Computed values

H interstitial defect in a low-density amorphous InGaZnO4 network (4.75 g cm⁻³), charge +1, as a hydroxyl whose O is bonded to In at 2.12 Å, In at 2.40 Å, with the next O 1.98 Å from H by r²SCAN (remark: a learned potential made the glass; this method's wavenumbers just missed their lab check) => harmonic O–H stretch wavenumber 3482 cm^-1, d_O-H 0.979 Å, Bader atomic charge of H 0.60 e